compound & symmetry & method & remark & net spin moment [Bohr magnetons per atom] \\
\hline
monoclinic Cs$_{2}$C$_{2}$O$_{5}$ & P2$_{1}$ & r2SCAN meta-GGA & - & 0.00 \\
trigonal RbKSn$_{2}$Bi$_{2}$ & P3m1 & HSE06 hybrid DFT & - & 0.00 \\
trigonal Na$_{2}$BaFeV$_{2}$O$_{8}$ & P$\bar{3}$m1 & r2SCAN+U & the magnetic order is undecided & 0.29 \\
hexagonal TiRhAs & P$\bar{6}$2m & r2SCAN+rVV10 & - & 0.00 \\
monoclinic NaCaMnF$_{6}$ & P2$_{1}$ & r2SCAN+U+rVV10 & the magnetic order is undecided & 0.00 \\
tetragonal RbTcN$_{2}$ & I$\bar{4}$2d & r2SCAN+rVV10 & - & 0.00 \\
tetragonal Pt$_{5}$Sn$_{2}$ & P4/mmm & DFT (PBE) & - & 0.00 \\
tetragonal Ba$_{2}$CrNpO$_{6}$ & P4/mbm & r2SCAN meta-GGA & - & 0.00 \\
tetragonal Li$_{5}$Mn$_{2}$AgP$_{4}$ & I$\bar{4}$ & r2SCAN meta-GGA & - & 0.67 \\
monoclinic CsBiTiS$_{4}$ & P2$_{1}$ & r2SCAN+rVV10 & - & 0.00 \\
tetragonal Li$_{4}$RhAlGe$_{2}$ & P$\bar{4}$m2 & r2SCAN meta-GGA & - & 0.00 \\
rhombohedral HgC$_{2}$F$_{6}$ & R$\bar{3}$m & r2SCAN+rVV10 & - & 0.00 \\
tetragonal ZrNbNi$_{4}$Si$_{4}$ & P4/mmm & r2SCAN meta-GGA & - & 0.00 \\
Eu2NH2 & P-3m1 & r2SCAN meta-GGA & the magnetic order is undecided & 0.00 \\
triclinic CsRb(SCN)$_{2}$ & P1 & r2SCAN meta-GGA & - & 0.00 \\
orthorhombic MgZn$_{2}$Be$_{3}$Se$_{6}$ & C222 & r2SCANh & - & 0.00 \\
orthorhombic Cs$_{2}$KInBi$_{2}$ & Ibam & DFT (PBE) & - & 0.00 \\
orthorhombic LuMnSi & Pnma & r2SCAN meta-GGA & - & 0.00 \\
CaCu2 & P6/mmm & r2SCAN meta-GGA & - & 0.00 \\
monoclinic La$_{3}$Au$_{3}$As$_{4}$ & C2/m & r2SCAN+rVV10 & - & 0.00 \\
tetragonal Ba$_{2}$TiO$_{4}$ & I4/mmm & r2SCAN meta-GGA & - & 0.00 \\
tetragonal KAg$_{2}$PS$_{4}$ & I$\bar{4}$2m & DFT (PBE) & - & 0.00 \\
tetragonal RbOH & P4mm & r2SCAN meta-GGA & - & 0.00 \\
tetragonal Cs$_{2}$PdBr$_{4}$ & P4/mmm & HSEsol & - & 0.00 \\